Within ωB97M-V//ωB97X-D3(BJ), the EI fragmentation of gaseous Ir(NH2) to Ir⁺ (Ir(NH2) + e⁻ → Ir⁺ + NH2 + 2e⁻) (remark: not checked against measurements; a ground state's spin is unsure) is found to have a thermochemical threshold Eth(0 K) of 11.97 eV.
An O atom (bonded to 1 In, 1 Ga and 2 Zn; 3.45 Å from the defect) at interstitial H (charge +1; as a hydroxyl; nearest metals Zn at 2.5 Å, In at 2.7 Å, Ga at 2.8 Å, Ga at 3.0 Å and In at 3.1 Å) in amorphous In-Ga-Zn oxide (In:Ga:Zn = 3:1:2) was studied in r²SCAN (remark: not checked against measurements; a learned potential made the glass; the structure isn't a minimum in HSE06; without the cell's charged background, about 0.2 eV higher per unit of positive charge; with the core hole its sign may differ), where its O 1s binding energy shift in the initial-state approximation, relative to the O mean in the pristine film equals 0.08 eV and its O 1s binding energy shift in the initial-state approximation, relative to the same atom without the defect equals 0.30 eV.
Within PBEsol, layered hexagonal phase of Al0.67Sc0.33N with hafnium on 12.5% of the cation sites and a compensating cation-vacancy concentration of 4.17% of those sites, constrained to stay flat (stress-free, Al24Sc16Hf6N48 SQS supercell, one configuration) (remark: not checked against measurements) is found to have an a of 3.494 Å and a lattice constant c of 4.350 Å.
The reaction Hf(py)2* + 4 F* → Hf vacancy + HfF4(py)2(g) (py = pyridine) at a top Hf atom (originally bonded to 5 F and 1 O) on amorphous HfO2 with 6.7 F/nm² (in-plane supercell area: 1.19 nm2) was studied in ωB97M-V//r²SCAN+rVV10 (remark: not checked against measurements; a state may be metastable; one patch of a glass that a learned potential made; the surface is metastable, as it has a lower form), where its ΔE_des of the etch product equals 4.69 eV.
Within PBE0-D3(BJ)//ωB97X-D3(BJ), the gas-phase electron-impact dissociative ionization TaHF4 + e⁻ → H⁺ + TaF4 + 2e⁻ (remark: not checked against measurements) is found to have a thermochemical threshold Eth(0 K) of 16.45 eV.
Within LAK with a full core hole on r²SCAN geometries, an O atom (neighbours Ga at 1.92 Å (which has 4 O), Zn at 2.16 Å (4 O), In at 2.20 Å (5 O), In at 2.25 Å (5 O)) in amorphous indium gallium zinc oxide with an atomic ratio of In:Ga:Zn = 5:1:6 (no defects, quench #2, broadening = 1 eV, energy calibrated to expt. ZnO peak) (remark: such values missed their lab check; a learned potential made the glass) is found to have a X-ray absorption onset E_onset at the O K edge (0.25 Mb criterion) of 532.18 eV, a center of gravity of the O K-edge absorption from 528 to 548 eV of 537.90 eV and a photon energy at the only peak of the oxygen K-edge X-ray absorption spectrum of 533.9 eV.
Within PBEsol Born charges, the cell's unreacted Si-H bonds (7, held in place) around the step Si-H* + AlMe3 → Si-AlMe2* + CH4 on (2×1)-reconstructed Si(100) surface with each dimer atom capped by a single H (slab model with a cell area of 1.2 nm²) (remark: not checked against measurements; the product may have lower forms; rough, from few k-points) is found to have a post-reaction IR intensity summed over their stretching modes, with the field perpendicular to the surface of 79 km/mol.
Within ωB97M-V/SMD//B3LYP-D4 with 12 explicit outer waters, [Pb(OH)3]⁻ dissolved in water (trigonal-pyramidal coordination, total spin 0) is found to have an average total IAO charge on the outer-sphere water molecules of -0.55 e.